DFT results

crystal, functional, valence band step from In0.875Al0.125P to CdSe [eV], calculated band gap of CdSe [eV], calculated band gap of In0.875Al0.125P [eV]
CdSe/In0.875Al0.125P on CdS0.5625Se0.4375(110), HSE06 with spin–orbit coupling, -0.333, 1.35, 1.28